Within r2SCAN meta-GGA, BiGa4Au3Sr2 (P-4m2, #115) is found to have a lattice constant a of 4.539 angstrom and a c-axis lattice parameter of 11.07 angstrom.
La2Y3ScTe6 (P-1) was studied in r2SCAN meta-GGA, where its lattice constant a equals 4.383 angstrom, its b lattice parameter equals 8.873 angstrom and its c-axis lattice parameter equals 9.862 angstrom.
Within r2SCAN meta-GGA, Ni12P5 (P-1, #2) is found to have a lattice constant a of 5.033 angstrom, a b lattice parameter of 6.536 angstrom and a c-axis lattice parameter of 6.536 angstrom.
Lutetium incorporated on the yttrium sublattice (next to 1 Sc, 8 Y and 4 Zn) in ZnScY2 (P4mm, #99) (1 in 16) was studied in r2SCAN meta-GGA, where its lattice constant a equals 3.462 angstrom, its c-axis lattice parameter equals 8.633 angstrom, its average of the 13 shortest interatomic distances from the doping site equals 3.399 angstrom and its change in cell volume per atom equals -0.478 %.
Within r2SCAN meta-GGA, P substituting for Se (7-fold site) in Rb2SrSn2Se4 (C2/m) (1 in 12) is found to have a lattice constant a of 18.08 angstrom, a b lattice parameter of 4.196 angstrom, a c-axis lattice parameter of 8.838 angstrom, an avg. dopant–NN distance of 2.427 angstrom and a change in cell volume per atom of -1.478 %.
Manganese incorporated on the titanium sublattice (site 1 of 3) in Ga6Ti10N (P-31m, #162) (1 in 20) was studied in r2SCAN meta-GGA, where its lattice constant a equals 7.541 angstrom, its c-axis lattice parameter equals 5.195 angstrom, its average of the 8 shortest interatomic distances from the doping site equals 2.553 angstrom and its change in cell volume per atom equals -1.794 %.
A thin film exposing the (100) face of Al2GaAuLa (about 9 Å thick ({100} on the underlying tetragonal axes)) was studied in DFT (PBEsol), where its lattice constant a equals 4.364 angstrom, its b lattice parameter equals 10.75 angstrom, its average nearest-neighbor distance ⟨dNN⟩ equals 2.691 angstrom and its separation of the outermost nuclei along the surface normal equals 6.829 angstrom.
Within r2SCAN meta-GGA, ordered Hf0.5Ti0.5Al (P4/mmm, #123) is found to have a lattice constant a of 4.097 angstrom and a c-axis lattice parameter of 4.138 angstrom.